Computed values

Task: estimate the PBEsol result for the Ba1 Co2 Si2(100) surface in #139 (film thickness 7.8 Å).
Answer: density of states within about 0.2 eV of the Fermi level 0.994 states/eV per atom

Task: estimate the vdW-DF3-opt2 result for the (001) surface of Ni4CuSe8 in F-43m (4.9 Å film) (remark: doubtful: it includes the strain energy of another functional's geometry).
Answer: surface energy 0.45 J/m2